Q: What does r2SCAN+rVV10 give for an O vacancy with added Cl near the interface of amorphous HfO₂ on monolayer WS₂ (a-HfO₂ side of interface 1, d = 1.1 Å) (remark: one site in one model; shallow levels aren't counted)?
A: The charge state of lowest formation energy for E_F from E_v to E_c of monolayer WS₂ is 1 e.